Computed values

According to transition-state theory on optB88-vdW//r2SCAN+rVV10, the reaction CoCp(CO)2 → Co(C5H5)(CO)* + CO* (CoCp(CO)2 = dicarbonyl(cyclopentadienyl)cobalt) at a full inhibitor layer of butanethiol (bound by BuSH → C4H9S* + ½ H2; 5.7 per nm²) on bare Ru(0001) slab (surface cell area 1.57 nm², p = 10 Pa) (remark: not checked against measurements; a spectator ligand has slipped on or left its metal; the inhibitors move aside, over an unknown barrier; the product can fall back, so it assumes a further step that takes 1 s; the top may be a constrained point on the way into the layer; with estimated vibrations) has a log10 of the site-normalised net rate (s⁻¹) at 150 °C, parallel reactions not considered of -38.7, a log10 of the site-normalised net rate (s⁻¹) at 250 °C, parallel reactions not considered of -34.1 and a log10 of the site-normalised net rate (s⁻¹) at 350 °C, parallel reactions not considered of -31.0. According to transition-state theory on optB88-vdW//r2SCAN+rVV10, the reaction [C4H10O3P]* + Mo(CO)6 → [C4H10O3P]Mo(CO)5* + CO at a full inhibitor layer of butylphosphonic acid (bound by BuPO3H2 + OH* → PC4H10O3* + H2O; 5.4 per nm²) on a-Al2O3 with an OH site density of 7.2 sites/nm² (surface cell area 1.11 nm², p = 10 Pa) (remark: not checked against measurements; a higher saddle may lie on the way; from a constrained structure, not a true saddle; one patch of a glass that a learned potential made; the constraint may raise the top; the reference layer relaxed to a lower form; the slab has a lower form; with estimated vibrations) has a log10 of the site-normalised net rate (s⁻¹) at 150 °C, parallel reactions not considered of -21.4, a log10 of the site-normalised net rate (s⁻¹) at 250 °C, parallel reactions not considered of -17.4 and a log10 of the site-normalised net rate (s⁻¹) at 350 °C, parallel reactions not considered of -14.6. According to transition-state theory on rev-vdW-DF2//r2SCAN+rVV10, the reaction Ru(tmm)(CO)3 → Ru(tmm)(CO)2* + CO (Ru(tmm)(CO)3 = tricarbonyl(trimethylenemethane)ruthenium) at a full inhibitor layer of (dimethylamino)trimethylsilane (bound by SiMe3(NMe2) + H* → SiC3H9* + C2H7N; 2.8 per nm²), less one molecule per cell, on a-SiO2 with an OH site density of 4.1 sites/nm² (surface cell area 1.45 nm², p = 10 Pa) (remark: not checked against measurements; one patch of a glass that a learned potential made; the slab has a lower form; with estimated vibrations) has a log10 of the site-normalised net rate (s⁻¹) at 150 °C, parallel reactions not considered of -18.3, a log10 of the site-normalised net rate (s⁻¹) at 250 °C, parallel reactions not considered of -15.1 and a log10 of the site-normalised net rate (s⁻¹) at 350 °C, parallel reactions not considered of -13.0. At the transition-state theory on HSE06-D3(BJ)//r2SCAN+rVV10 level, the reaction O-H* + Hf(MeCp)2Me(OMe) → O-Hf(MeCp)2(OMe)* + CH4 (Hf(MeCp)2Me(OMe) = methoxo(methyl)bis(methylcyclopentadienyl)hafnium) on a-HfO2 with an OH site density of 6.7 sites/nm² (surface cell area 1.19 nm², p = 10 Pa) (remark: r2SCAN+rVV10 missed its lab check on sticking probabilities; a lower path may exist; one patch of a glass that a learned potential made; with estimated vibrations) shows a log10 of the site-normalised net rate (s⁻¹) at 150 °C, parallel reactions not considered of -2.5, a log10 of the site-normalised net rate (s⁻¹) at 250 °C, parallel reactions not considered of 0.0, a log10 of the site-normalised net rate (s⁻¹) at 350 °C, parallel reactions not considered of 0.7 and a log10 of the site-normalised net rate (s⁻¹) at 450 °C, parallel reactions not considered of 0.0. At the transition-state theory on r2SCAN+rVV10 level, the reaction [C2F3O2]* + Hf(NMe2)4 → NMe2* + [C2F3O2]Hf(NMe2)3 (Hf(NMe2)4 = tetrakis(dimethylamido)hafnium) at a full inhibitor layer of CF3COOH (bound by CF3COOH + NH2* → C2O2F3* + NH3; 3.4 per nm²) on a-Si3N4 surface bearing 4.3 NH2 groups and 4.3 NH groups per nm² (surface cell area 1.16 nm², p = 10 Pa) (remark: not checked against measurements; an unconfirmed saddle; its edge-sharing tetrahedra may be unusually reactive; one patch of a glass that a learned potential made; the slab has a lower form; with estimated vibrations) shows a log10 of the site-normalised net rate (s⁻¹) at 150 °C, parallel reactions not considered of -28.1, a log10 of the site-normalised net rate (s⁻¹) at 250 °C, parallel reactions not considered of -23.8 and a log10 of the site-normalised net rate (s⁻¹) at 350 °C, parallel reactions not considered of -21.0. According to transition-state theory on r2SCAN+rVV10, the reaction [C4H7O]* + Mo(PhEt)2 → [C4H7O]Mo(PhEt)* + PhEt (Mo(PhEt)2 = bis(ethylbenzene)molybdenum) at a full inhibitor layer of butanal (bound by butanal → C4H7O* + ½ H2; 4.0 per nm²), less one molecule per cell, on bare W(110) slab (surface cell area 1.48 nm², p = 10 Pa) (remark: not checked against measurements; from a constrained structure, not a true saddle; the true top may be higher; with estimated vibrations) has a log10 of the site-normalised net rate (s⁻¹) at 150 °C, parallel reactions not considered of -5.5, a log10 of the site-normalised net rate (s⁻¹) at 250 °C, parallel reactions not considered of -5.0 and a log10 of the site-normalised net rate (s⁻¹) at 350 °C, parallel reactions not considered of -4.7.